Computed values

Nb4W2Si3Ge (Immm, no. 71); HSE06 hybrid DFT (remark: doubtful: it includes the strain energy of another functional's geometry); energy relative to the Amm2 ordering: -0.514 meV/atom
GaSc2N3 (Cmcm, no. 63), Cmcm ordering, 44% unlike pairs; r2SCAN meta-GGA; energy relative to the Amm2 ordering: -27.89 meV/atom
BaSrZr2O6 (P4/mmm, no. 123); DFT (PBEsol) (remark: doubtful: the cells may differ in a second way, such as a distortion that only some of them made, so their differences needn't come from the stated change); energy relative to the Amm2 ordering: 1.869 meV/atom
W2Ru4IrPt (C2, no. 5), ordered, space group C2; HSE06 hybrid DFT (remark: doubtful: it includes the strain energy of another functional's geometry); energy relative to the Amm2 ordering: -3.652 meV/atom
B2PN (Pm, no. 6); rSCAN (remark: doubtful: it includes the strain energy of another functional's geometry); energy relative to the Amm2 ordering: 8.969 meV/atom
NbVB2 (P21/m, no. 11), P21/m ordering, 60% unlike pairs; PET-OMat-S (machine-learned potential); energy relative to the Amm2 ordering: 18.93 meV/atom
TaV3Ir2Co4 (Pmn21, no. 31); BEEF-vdW (remark: doubtful: it includes the strain energy of another functional's geometry); energy relative to the Amm2 ordering: -16.35 meV/atom
Zr2Ti2Fe2As3 (P1); SevenNet-l3i5 (machine-learned potential); energy relative to the Amm2 ordering: 28.93 meV/atom
GeSn3TeSe3 (Immm); PET-OMAD-S (machine-learned potential) (remark: doubtful: the cells may differ in a second way, such as a distortion that only some of them made, so their differences needn't come from the stated change); energy relative to the Amm2 ordering: 0.418 meV/atom
Fe2CoNiB4 (Cm, no. 8); PET-OMat-S (machine-learned potential); energy relative to the Amm2 ordering: -3.592 meV/atom
Sr3Pd3Ga2Sn (Cm, no. 8); SevenNet-l3i5 (machine-learned potential); energy relative to the Amm2 ordering: 1.492 meV/atom
FeCoB2 (P21/m, no. 11), P21/m ordering, 40% unlike pairs; PET-OMat-S (machine-learned potential); energy relative to the Amm2 ordering: 4.066 meV/atom
SrCaPtCuAl4 (P1, no. 1); BEEF-vdW (remark: doubtful: it includes the strain energy of another functional's geometry); energy relative to the Amm2 ordering: 3.729 meV/atom
CaY2Au2AgIn3 (Imm2); BEEF-vdW (remark: doubtful: it includes the strain energy of another functional's geometry); energy relative to the Amm2 ordering: -1.868 meV/atom
PbHg3Te4 (Amm2), Imm2 order; PET-MAD-S 1.6 (machine-learned potential) (remark: doubtful: a label or description may not fit the structure that was computed); energy relative to the Amm2 ordering: -0.176 meV/atom
Ti4Ir2Si3Ge (Cm, no. 8); HSE06 hybrid DFT (remark: doubtful: it includes the strain energy of another functional's geometry); energy relative to the Amm2 ordering: -0.799 meV/atom
InGa2BP4 (Imm2, no. 44); HSE06 hybrid DFT; energy relative to the Amm2 ordering: -24.05 meV/atom
Cd3HgSeS3 (Ima2, no. 46); HSE03 (remark: doubtful: it includes the strain energy of another functional's geometry); energy relative to the Amm2 ordering: 3.317 meV/atom
HfZr2Pt2NiAl3 (Imm2, no. 44); SevenNet-l3i5 (machine-learned potential) (remark: doubtful: the cells may differ in a second way, such as a distortion that only some of them made, so their differences needn't come from the stated change); energy relative to the Amm2 ordering: -1.990 meV/atom
La3Ag2NiGa2Sn (Ima2, no. 46); HSE06 hybrid DFT (remark: doubtful: it includes the strain energy of another functional's geometry); energy relative to the Amm2 ordering: 2.544 meV/atom
Zr2IClBr4 (Cm), Cm order with 33% unlike pairs; r2SCAN+D3(BJ); energy relative to the Amm2 ordering: 2.523 meV/atom